Computed values

A neutral Ga vacancy (next to 3 N) in Ga3N2As (P63mc) (48-atom cell) was studied in hybrid DFT (HSE06), where its calculated gap between the highest occupied and lowest unoccupied levels equals 0.000 eV.

InGaAsSb (P222₁, no. 17) was studied in hybrid DFT (HSE06), where its calculated gap between the highest occupied and lowest unoccupied levels equals 0.169 eV.